Simulation summary

formula	space group	theory	shear modulus [GPa]	Young's modulus [GPa]
tetragonal Ni2Pd3Cu	#99	r2SCAN	66	177
rhombohedral Mn3WO6	#146	r²SCAN+U	52	140
tetragonal Zr3Nb2Sn2As	#87	r2SCAN	59	154
tetragonal Ti4Ta7Mn	#123	r2SCAN	46	124
orthorhombic MnGaAlTe3Se	#31	r²SCAN+rVV10	18	45
monoclinic Na2HfS3	#12	r2SCAN	33	81
tetragonal Ca2NiCoN2	#136	PBEsol	61	155
orthorhombic MnIrB	#62	r2SCAN	102	265